Simulation summary

compound & symmetry & system & functional & calculated E$_{gap}$ [eV] & experiment \\
\hline
Pb$_2$ZrTiO$_6$ & P4mm & - & revPBE & 2.46 & - \\
TaMo$_2$S$_3$Se$_3$ & P3m1 & - & optB88-vdW & 0.00 & - \\
In & I4/mmm & under 8 GPa & PBE+D4 & 0.00 & In (I4/mmm) at ambient pressure: band gap = 0 eV (a metal, no gap) \\
Y$_2$HfZrO$_7$ & Cm & - & PW91 & 4.52 & - \\